Within MACE-MPA-0 (machine-learned potential), Co3GeNb2 in P63/mmc is found to have a cell volume per atom of 13.1 Å3/atom.
ordered Cd0.5Zn0.25Hg0.25S in Pc ((2,2) superlattice) was studied in Stillinger-Weber (force field), where its cell volume per atom equals 23.6 Å3/atom.
Within MACE-MPA-0 (machine-learned potential), PtPdCo3 in Imm2 is found to have a cell volume per atom of 13.1 Å3/atom.
ordered CdSi0.5Ge0.5N2 in P2221 ((2,2) superlattice) was studied in PET-OMAD-S (machine-learned potential), where its cell volume per atom equals 12.4 Å3/atom.